Formula, Symmetry, Case, Method, Remark, Result
PbGe3O8, P-3m1, (0001) surface, "HSE06, as a correction to r²SCAN+rVV10", about 0.4 eV more on a face of like energy, IP (HSE06) 7.67 eV; electron affinity χ of the lowest-energy surface calculated with HSE06 5.01 eV
triclinic NaCrF6, "P-1, no. 2", -, r²SCAN+U+rVV10, the magnetic order is undecided, magnetic energy difference ΔE = E_other − E_FM (lowest-energy other order) 0.0 meV per magnetic atom
tetragonal Zr9Au4C6, "I4/mmm, no. 139", -, r2SCAN meta-GGA, -, mass density 9.47 g/cc; formation energy ΔE_cp relative to the most competing phases 44 meV atom⁻¹; cohesive energy 6.65 eV atom⁻¹; D(E_F) 0.22 per eV per atom
tetragonal Sr5TaSbN4, "P4/nmm, no. 129", -, r²SCAN+rVV10, -, magnetic moment 0.00 μB per atom